DFT results

Compound; Space group; Method; Result
Ti4Rh4SnSb3; P-43m; RPBE; *OH adsorption energy ΔE from RPBE -0.81 eV
Ti2Sn; I4/mcm; PBEsol; "density 6.36 g cm⁻³; energy above the convex hull of competing phases 216 meV atom⁻¹; DOS at E_F 0.57 per eV per atom"